Calculations on Ba2ZrWO6 (I4/mmm) with HSE06 yield a largest magnitude of the magnetisation integrated over one W-centred atomic sphere of 0.83 μ_B.
With HSE06, we obtain for tetragonal FeBaK2O4 (I-4) a largest magnitude of the magnetisation integrated over one Fe-centred atomic sphere of 3.03 μ_B and a largest magnitude of the magnetisation integrated over one O-centred atomic sphere of 0.12 μ_B.
Calculations on trigonal NbNaKBr6 (P-31c) with HSE06 yield a largest magnitude of the magnetisation integrated over one Nb-centred atomic sphere of 0.70 μ_B.
With HSE06, we obtain for Cs2TlCrI6 (Fm-3m) a largest magnitude of the magnetisation integrated over one Cr-centred atomic sphere of 3.26 μ_B.